DFT-r2SCAN predicts that substitutional W on an Zn site near the amorphous Al$_{2}$O$_{3}$/amorphous InGaZn$_{4}$O$_{7}$ interface (d$_{int}$ = 0.0 Å (in a-Al$_{2}$O$_{3}$, from interface #1)) (remark: one site in one model; shallow levels aren't counted) has a stable charge with the Fermi level at the VBM of amorphous InGaZn4O7 of 4 e and a stable charge with the Fermi level at the CBM of amorphous InGaZn4O7 of 3 e.